First-principles data

tetragonal (P42/nmc) ZrO2 with Sn on 12.5% of the cation sites (stress-free, one quasi-random Zr28Sn4O64 cell) was studied in DFT (LDA) (remark: not checked against measurements), where its mean electronic dielectric constant equals 5.50.
Ce-doped monoclinic Hf<sub>0.25</sub>Zr<sub>0.75</sub>O<sub>2</sub> (P21/c) with 6.25% of cation sites substituted (stress-free, Zr<sub>23</sub>Hf<sub>7</sub>Ce<sub>2</sub>O<sub>64</sub> SQS supercell, one configuration) was studied in DFT-PBEsol (remark: not checked against measurements), where its mean electronic dielectric constant equals 5.36.
Within DFT-PBEsol, Mg/Ta co-doped tetragonal ZrO<sub>2</sub> (P42/nmc) with 3.12% Mg and 6.25% Ta on the cation sites (stress-free, Zr<sub>29</sub>Ta<sub>2</sub>MgO<sub>64</sub> SQS supercell, one configuration) (remark: not checked against measurements) is found to have a mean electronic dielectric constant of 5.56.
tetragonal (P42/nmc) Hf0.5Zr0.5O2 with Ca on 3.12% of the cation sites and compensating vacancies on 1.56% of the O sites (clamped to the polar phase's (001) plane at 0% biaxial strain, in its own lowest orientation, one quasi-random Zr16Hf15CaO63 cell) was studied in DFT (LDA) (remark: not checked against measurements), where its mean electronic dielectric constant equals 5.31.
Within DFT-PBEsol, P21/c ZrO<sub>2</sub> with 12.5% of the cations replaced by B, charge-balanced by O vacancies at 3.12% site concentration (stress-free, Zr<sub>28</sub>B<sub>4</sub>O<sub>62</sub> SQS supercell, one configuration) (remark: not checked against measurements) is found to have a mean electronic dielectric constant of 4.92.
Zn- and W-codoped o-ZrO<sub>2</sub> (Pca2₁), Zn at 3.12% and W at 3.12% of the cation sublattice (stress-free, Zr<sub>30</sub>ZnWO<sub>64</sub> SQS supercell, one configuration) was studied in DFT-PBEsol (remark: not checked against measurements), where its mean electronic dielectric constant equals 5.59.
La/Nb co-doped tetragonal ZrO<sub>2</sub> (P42/nmc) with 3.12% La and 3.12% Nb on the cation sites (stress-free, Zr<sub>30</sub>LaNbO<sub>64</sub> SQS supercell, one configuration) was studied in DFT (LDA) (remark: not checked against measurements), where its mean electronic dielectric constant equals 5.61.
Within DFT-HSE06, monoclinic (P21/c) HfO2 with Sc on 12.5% of the cation sites and Nb on 12.5% of the cation sites (stress-free, one quasi-random Hf24Sc4Nb4O64 cell) (remark: not checked against measurements) is found to have a mean electronic dielectric constant of 4.43.
Within DFT-HSE06, polar orthorhombic (Pca2_1) HfO<sub>2</sub>, Zr on 50% of cation sites, dopants filling adjacent cation planes in turn, planes normal to the polar phase's c axis (supercell of Hf<sub>16</sub>Zr<sub>16</sub>O<sub>64</sub>, σ<sub>ij</sub> = 0 for all components) (remark: not checked against measurements) is found to have a mean electronic dielectric constant of 4.56.
polar orthorhombic (Pca21) ZrO2 with Sc on 6.25% of the cation sites and Nb on 6.25% of the cation sites (stress-free, one quasi-random Zr28Sc2Nb2O64 cell) was studied in DFT-r2SCAN (remark: not checked against measurements), where its mean electronic dielectric constant equals 5.11.
Within DFT-PBEsol, t-ZrO<sub>2</sub> (space group P42/nmc) with 6.25% Sn on cation sites and 1.56% uncompensated V_O per O site (stress-free, Zr<sub>30</sub>Sn<sub>2</sub>O<sub>63</sub> SQS supercell, one configuration) (remark: not checked against measurements) is found to have a mean electronic dielectric constant of 5.65.
Hf<sub>0.5</sub>Zr<sub>0.5</sub>O<sub>2</sub> (polar orthorhombic Pca2₁) doped with Ho on 6.25% of the cation sublattice and charge-balanced by vacancies on 1.56% of O sites (stress-free, Hf<sub>15</sub>Zr<sub>15</sub>Ho<sub>2</sub>O<sub>63</sub> SQS supercell, one configuration) was studied in r²SCAN+rVV10 (remark: not checked against measurements), where its mean electronic dielectric constant equals 4.83.
Within DFT-PBEsol, tetragonal (P42/nmc) HfO2 with Mg on 3.12% of the cation sites and compensating vacancies on 1.56% of the O sites (clamped to the polar phase's (001) plane at -2% biaxial strain, in its own lowest orientation, one quasi-random Hf31MgO63 cell) (remark: not checked against measurements; the tetragonal cell is distorted, and is tetragonal only on average; the cell is held, and may deform if free) is found to have a mean electronic dielectric constant of 5.09.
Within DFT-PBEsol, polar orthorhombic (space group No. 29) ZrO<sub>2</sub> co-substituted with Al (3.12% of cation sites) and Gd (3.12% of cation sites) plus compensating O-site vacancies (1.56% of O sites) (stress-free, Zr<sub>30</sub>AlGdO<sub>63</sub> SQS supercell, one configuration) (remark: not checked against measurements) is found to have a mean electronic dielectric constant of 5.38.
ZrO<sub>2</sub> in the tetragonal P42/nmc phase with 6.25% germanium substitution on the cation sublattice (stress-free, Zr<sub>30</sub>Ge<sub>2</sub>O<sub>64</sub> SQS supercell, one configuration) was studied in DFT (LDA) (remark: not checked against measurements), where its mean electronic dielectric constant equals 5.52.
polar orthorhombic (Pca21) Hf0.5Zr0.5O2 with Sn on 6.25% of the cation sites (stress-free, one quasi-random Hf15Zr15Sn2O64 cell) was studied in DFT-HSE06 (remark: not checked against measurements), where its mean electronic dielectric constant equals 4.53.
beryllium-doped tetragonal ZrO<sub>2</sub> (space group P42/nmc) with Be on 3.12% of its cation sites and compensating vacancies on 1.56% of its O sites (stress-free, Zr<sub>31</sub>BeO<sub>63</sub> SQS supercell, one configuration) was studied in DFT-HSE06 (remark: not checked against measurements; the tetragonal cell is distorted, and is tetragonal only on average; the cell is held, and may deform if free), where its mean electronic dielectric constant equals 4.62.
Within DFT-PBEsol, Ba- and Nb-codoped o-HfO<sub>2</sub> (Pca2₁), Ba at 3.12% and Nb at 6.25% of the cation sublattice (stress-free, Hf<sub>29</sub>Nb<sub>2</sub>BaO<sub>64</sub> SQS supercell, one configuration) (remark: not checked against measurements) is found to have a mean electronic dielectric constant of 5.27.
Within DFT (LDA), tetragonal (P42/nmc) ZrO2 with La on 6.25% of the cation sites and compensating vacancies on 1.56% of the O sites, with the dopants filling adjacent cation planes in turn, normal to the polar phase's b axis (stress-free, Zr30La2O63 cell) (remark: not checked against measurements; the tetragonal cell is distorted, and is tetragonal only on average) is found to have a mean electronic dielectric constant of 5.53.
t-ZrO<sub>2</sub> (space group P42/nmc) with uncompensated vacancies on 3.12% of the O sublattice (epitaxially matched to polar-phase (111) at +2% in-plane biaxial strain, oriented to minimize its own energy, Zr<sub>32</sub>O<sub>62</sub> cell) was studied in r²SCAN+rVV10 (remark: not checked against measurements), where its mean electronic dielectric constant equals 5.52.
Within DFT-PBEsol, Ba/Nb co-substituted ZrO<sub>2</sub> (monoclinic, P21/c) with cation fractions of 3.12% and 6.25%, respectively (stress-free, Zr<sub>29</sub>Nb<sub>2</sub>BaO<sub>64</sub> SQS supercell, one configuration) (remark: not checked against measurements) is found to have a mean electronic dielectric constant of 5.43.
monoclinic (P21/c) Hf0.5Zr0.5O2 with Ga on 12.5% of the cation sites and compensating vacancies on 3.12% of the O sites (stress-free, one quasi-random Hf14Zr14Ga4O62 cell) was studied in r²SCAN+rVV10 (remark: not checked against measurements), where its mean electronic dielectric constant equals 4.60.
Within DFT (LDA), cation–anion co-doped tetragonal ZrO<sub>2</sub> (P42/nmc) with Ga on 3.12% of cation sites and F on 1.56% of anion sites (stress-free, Zr<sub>31</sub>GaO<sub>63</sub>F SQS supercell, one configuration) (remark: not checked against measurements) is found to have a mean electronic dielectric constant of 5.52.
Within DFT-PBEsol, monoclinic Hf<sub>0.5</sub>Zr<sub>0.5</sub>O<sub>2</sub> of space group P21/c doped with Y (6.25% of cation sites) and Ga (6.25% of cation sites), compensated by vacancies on 3.12% of O sites (stress-free, Hf<sub>14</sub>Zr<sub>14</sub>Y<sub>2</sub>Ga<sub>2</sub>O<sub>62</sub> SQS supercell, one configuration) (remark: not checked against measurements) is found to have a mean electronic dielectric constant of 4.97.